Calculated properties

| Formula | System | Functional | Remark | Result |
|---|---|---|---|---|
| clean NiAl(110) surface | ordered monolayer of C6H6O (R-OH → RO* + ½ H2, R = phenyl), 3.46 molecules per square nanometre, with 2 in the computational cell | BEEF-vdW on rev-vdW-DF2 geometries | this kind of calculation missed its lab check; such changes were mostly too negative | ΔΦ -1.07 eV |
| pristine Ta(110) | ordered monolayer of the thiol C12H10S (R-SH → RS* + ½ H2, R = biphenyl-4-yl), 5.21 molecules per square nanometre, with 2 in the computational cell | r2SCAN+rVV10 on rev-vdW-DF2 geometries | this kind of calculation missed its lab check; such changes were mostly too negative | ΔΦ -2.30 eV |
| pristine Pt(111) | ordered monolayer of the phosphonic acid C18H39O3P (R-PO(OH)2 → RPO3* + H2, R = octadecyl), 3.75 molecules per square nanometre, with 1 in the computational cell | r2SCAN+rVV10 on rev-vdW-DF2 geometries | this kind of calculation missed its lab check; such changes were mostly too negative | ΔΦ -1.33 eV |
| clean RuAl(110) surface | ordered monolayer of the thiol C6HF5S (R-SH → RS* + ½ H2, R = pentafluorophenyl), 2.66 molecules per square nanometre, with 1 in the computational cell | rev-vdW-DF2 | this kind of calculation missed its lab check; r2SCAN+rVV10's magnetism here may be an artefact; such changes were mostly too negative; a packing with broken molecules is lower, so the layer may not last | ΔΦ 0.21 eV |
| bare hexagonal La2O3(0001) | ordered monolayer of the carboxylic acid C19H38O2 (R-COOH → RCOO* + H*, R = octadecyl, H* on a surface anion), 2.99 molecules per square nanometre, with 2 in the computational cell | rev-vdW-DF2 | this kind of calculation missed its lab check; such changes were mostly too negative; includes a rearrangement of the surface | WF shift vs. uncoated substrate (flat-band vacuum-level step) -0.88 eV |
| pristine m-ZrO2(-111) | ordered monolayer of the alcohol C10H5F17O (R-OH → RO* + H*, R = 1H,1H,2H,2H-perfluorodecyl, H* on a surface anion), 2.25 molecules per square nanometre, with 1 in the computational cell | r2SCAN+rVV10 on rev-vdW-DF2 geometries | this kind of calculation missed its lab check; such changes were mostly too negative | WF shift vs. uncoated substrate (flat-band vacuum-level step) -1.00 eV |
| pristine Rh(111) | ordered monolayer of the thiol C11H24OS (R-SH → RS* + ½ H2, R = 11-hydroxyundecyl), 4.6 molecules per square nanometre, with 2 in the computational cell | BEEF-vdW on rev-vdW-DF2 geometries | this kind of calculation missed its lab check; such changes were mostly too negative | ΔΦ -2.12 eV |
| bare rutile GeO2(110) | ordered monolayer of the sulfonic acid C10H5F17O3S (R-SO3H → RSO3* + H*, R = 1H,1H,2H,2H-perfluorodecyl, H* on a surface anion), 2.8 molecules per nm², 1 per cell | optB88-vdW on rev-vdW-DF2 geometries | this kind of calculation missed its lab check; sensitive to the slab's thickness; such changes were mostly too negative | WF shift vs. uncoated substrate (flat-band vacuum-level step) -0.97 eV |
| unpassivated (110) face of rutile-structured TiO2 | ordered monolayer of the carboxylic acid C12H24O3 (R-COOH → RCOO* + H*, R = 11-hydroxyundecyl, H* on a surface anion), 3.49 molecules per square nanometre, with 2 in the computational cell | r2SCAN+rVV10 on rev-vdW-DF2 geometries | this kind of calculation missed its lab check; sensitive to the slab's thickness; such changes were mostly too negative | WF shift vs. uncoated substrate (flat-band vacuum-level step) -1.03 eV |
| bare tetragonal SrTiO3(001), SrO-ended | ordered monolayer of the carboxylic acid C7H6O2 (R-COOH → RCOO* + H*, R = phenyl, H* on a surface anion), 3.3 molecules per square nanometre, with 1 in the computational cell | r2SCAN+rVV10 on rev-vdW-DF2 geometries | this kind of calculation missed its lab check; such changes were mostly too negative | WF shift vs. uncoated substrate (flat-band vacuum-level step) 1.47 eV |
| bare Re(0001) | ordered monolayer of the phosphonic acid C10H6F17O3P (R-PO(OH)2 → RPO3H* + ½ H2, R = 1H,1H,2H,2H-perfluorodecyl), 3.81 molecules per nm², 1 per cell | r2SCAN+rVV10 on rev-vdW-DF2 geometries | this kind of calculation missed its lab check; such changes were mostly too negative | ΔΦ -0.53 eV |
| bare GaN(10-10) | ordered monolayer of the thiol C11H22S (R-SH → RS* + H*, R = undec-10-enyl, H* on a surface anion), 2.43 molecules per nm², 2 per cell | r2SCAN+rVV10 on rev-vdW-DF2 geometries | this kind of calculation missed its lab check; such changes were mostly too negative | WF shift vs. uncoated substrate (flat-band vacuum-level step) -0.66 eV |